{"compound": "bare RuO2(110)", "system": "ordered monolayer of the sulfonic acid C8H18O3S (R-SO3H → RSO3* + H*, R = octyl, H* on a surface anion), 3.4 molecules per nm², 2 per cell", "method": "optB88-vdW on rev-vdW-DF2 geometries", "remark": "not checked against measurements; r2SCAN+rVV10's magnetism here may be an artefact; noisy by about 0.05 eV", "work function of the uncoated surface [eV]": 5.76}
{"compound": "C-type lanthana", "system": "Cu interstitial defect (Cu_i)", "method": "G0W0 from r2SCAN + r2SCAN relaxation energies", "remark": "a lower state may be missing; less sure for a partly filled d or f shell; r2SCAN misplaces the host's 4f levels; the carriers may be the host's own; the host's gap may be too narrow; not converged with the cell's size; not checked against measurements", "transition level above valence band (+3/+2) [eV]": 0.67, "transition level above valence band (+2/+1) [eV]": 1.25}
{"compound": "hydroxylated alpha-Al2O3 (0001) carrying 15.3 × 10¹⁴ bridging OH/cm²", "system": "band of the skeletal bend at C bonded to three C and Ru (mixed with the C-C stretch of CH2 bonded to two C; rock of CH3 bonded to C; the higher in wavenumber of 2 such; one mode per cell) at the reacting site after the step O-H* + Ru(EtCp)2 → O-Ru(EtCp)* + EtCpH, 1.4 nm² surface cell", "method": "PBEsol", "remark": "not checked against measurements; the product may have lower forms", "infrared intensity (per cell, field normal to the surface) [km/mol]": 12}
{"compound": "SiH2Cl2* → SiHCl2* + H* on CoSi(100) (Co/Si-terminated) with 3.2 nm⁻² of preadsorbed N,N'-dimethylacetamidinate", "system": "1.56 nm² cell, Me-amd: N,N'-dimethylacetamidinate", "method": "r2SCAN+rVV10//rev-vdW-DF2", "remark": "not checked against measurements; it may split as it lands; the layer rearranges into a lower form than its reference; the layer has a lower arrangement that the search missed; the slab's lower magnetic state isn't used", "reaction energy (each species adsorbed separately) [eV]": -0.73}